Computed values

rhombohedral SrLaAsS (11-20) surface (#160), 4.3 Å film; N12-SX; electron affinity χ 1.78 eV